DFT results

[r²SCAN] phosphorus substituted for nickel at the (111) twin boundary in MnP-structured NiSi, one solute per 1.14 nm² of boundary area (remark: not checked against measurements): ΔE_seg for the lowest-energy segregation site, bulk NiSi substitutional reference (negative = attractive) = -1.47 eV